DFT results

B-doped 3C-SiC (F-43m, 7.6×10²⁰ cm⁻³, 1.56% of Si sites substituted), periodic array of neutral dopants, at the undoped r2SCAN lattice, no spin-orbit coupling by LAK on r2SCAN geometries (remark: not checked against measurements) => distance of EF below the VB edge (undoped host, equal number of holes, jellium countercharge) 0.099 eV